RhZn3Cs2F12 (R-3m) was studied in r²SCAN, where its total magnetic moment per atom equals 0.05 μ_B/atom.
Within r²SCAN, RuMnSi2 (P4/mmm) is found to have a magnetic moment at the Mn site of 0.60 Bohr magnetons.
Within r2SCAN shifted to the HSE06 gap, Ti5La4Ba2O18 (R3m) is found to have a photon energy at which the direct absorption coefficient reaches 1 μm⁻¹ of 4.01 eV, a computed optical absorption onset relative to Eg of 0.09 eV, a photon energy at which the direct absorption coefficient reaches 10 μm⁻¹ of 4.48 eV, an absorption coefficient at 589 nm from direct transitions of 0.00 per μm and an ideal solar cell efficiency for a 0.5 μm thick absorber with direct absorption only of 0.0 %.
Within r2SCAN shifted to the HSE06 gap, Sr3Rb3IO8 (R-3m) is found to have a computed optical absorption onset relative to Eg of 2.17 eV, a photon energy at which the direct absorption coefficient reaches 10 μm⁻¹ of 5.47 eV, an absorption coefficient at 589 nm from direct transitions of 0.87 per μm and an ideal solar cell efficiency for a 0.5 μm thick absorber with direct absorption only of 13.2 %.
LuNi4B (P6/mmm) was studied in r²SCAN, where its B 2p PDOS per atom integrated over occupied states equals 2.7 and its mean energy of the filled boron 2p states measured from the Fermi level equals -4.67 eV.
Within r²SCAN, wolframite-type scandium tantalate (P2/c) is found to have a magnitude of e²qQ/h at the Ta site of 1047 MHz and a highest ν_NQR(Ta) of 218 MHz.
Within r²SCAN, SnZnMg2 (P4/mmm) is found to have an interband ε2 at 3 eV of 12 and an interband ε2 at 5 eV of 2.2.
Within r²SCAN, ZnBiF5 (C2/c) is found to have a minimum zinc–fluorine bond distance d_min of 1.91 Å and a minimum bismuth–fluorine bond distance d_min of 2.24 Å.
Zn4Au7Pt (P-1) was studied in r²SCAN, where its minimum gold–zinc bond distance d_min equals 2.58 Å and its minimum platinum–zinc bond distance d_min equals 2.59 Å.
BaIrCu2 (R-3m) was studied in r²SCAN, where its interband ε2 averaged over 800–2500 nm equals 23.
Within r²SCAN, Al4Pd3RhLa2 (P-4m2) is found to have an electronic density of states at the Fermi level N(EF) of 0.74 per eV per atom.
Zr2PtGe2 (P4/mbm) was studied in r²SCAN, where its nearest-neighbour spacing d(Ge–Ge) equals 2.48 Å, its minimum platinum–germanium bond distance d_min equals 2.56 Å and its minimum zirconium–germanium bond distance d_min equals 2.74 Å.
Co3V(PO4)4 (Pm) was studied in r2SCAN+U, where its E_f equals -2.09 eV/atom.
SnZnF4 (P-1) was studied in r²SCAN, where its me* (DOS) equals 0.73 m0, its 300 K effective density of conduction-band states NC equals 1.6e+19 cm⁻³, its spacing of the two lowest CBs equals 0.62 eV, its hole effective mass equals 1.6 m0, its hole DOS effective mass equals 2.7 m0 and its effective valence band density of states (300 K) equals 1.1e+20 cm⁻³.
AuCuSb2 (Amm2) was studied in r²SCAN, where its N(EF) with SOC equals 0.28 per eV per atom.
Within r²SCAN, Al6Ru5Mn (Cmmm) is found to have an orbital-resolved DOS at EF for Mn 3d (eV⁻¹ per Mn atom) of 0.30, an orbital-resolved DOS at EF for Ru 4d (eV⁻¹ per Ru atom) of 0.64 and an orbital-resolved DOS at EF for Al 3p (eV⁻¹ per Al atom) of 0.16.
CoFe4 (I4/m) was studied in r²SCAN, where its interband ε2 at 3 eV equals 16 and its interband ε2 at 5 eV equals 5.8.
UBaNaO4 (I4mm) was studied in r2SCAN+U, where its largest sphere-integrated spin magnetisation equals 0.85 Bohr magnetons.
Fe6La2SrSi6 (I4/mmm) was studied in r²SCAN, where its bulk modulus (K) equals 76.9 GPa.
Ca2Fe3Al9 (C2/c) was studied in r²SCAN, where its E_f equals -0.21 eV/atom.
Au2Cu5Pd2 (C2/m) was studied in r²SCAN, where its orbital-resolved DOS at EF for Pd 4d (eV⁻¹ per Pd atom) equals 0.27, its orbital-resolved DOS at EF for Cu 3d (eV⁻¹ per Cu atom) equals 0.11 and its orbital-resolved DOS at EF for Au 5d (eV⁻¹ per Au atom) equals 0.085.
Within r²SCAN, AuZrB (Cmcm) is found to have a nearest-neighbour spacing d(B–B) of 1.81 Å, a minimum zirconium–boron bond distance d_min of 2.50 Å and a minimum gold–boron bond distance d_min of 2.55 Å.
Zn5PdTi2 (I4/mmm) was studied in r²SCAN, where its total magnetic moment per atom equals 0.00 μ_B/atom.
Ga4Ir2Ca3 (C2/m) was studied in r²SCAN, where its V/N equals 20.8 Å³ per atom.